## 4H-silicon carbide (P63mc), O interstitial (O_i), 4H polytype, charge -1, spin 1/2, about Cs symmetry, nucleus: C with 4 Si at 1.89 to 1.90 Å, 3.52 Å from the atom with the most spin, mean of 2 alike
DD-PBE0 on HSE06 geometries results
remark: this charge is never the stable one; probably depends on the cell's size
isotropic ¹³C hyperfine coupling constant: 42.0 MHz
axial component b of the carbon-13 hyperfine tensor (A∥ = a + 2b): 0.12 MHz
spin density integrated over the atom's Voronoi cell: 0.008 electrons